First-principles data

r2SCAN+U gives the (010) surface plane of Ba₂VO₄ (space group P2₁/c) (terminated by half a plane of Ba₂O₂, with Ba beneath) (remark: The ionisation energy lies outside the usual range, so it may be wrong) a perpendicular relaxation of the outermost barium atoms away from the slab's central plane of -0.17 Å and a perpendicular relaxation of the outermost oxygen atoms away from the slab's central plane of -0.32 Å.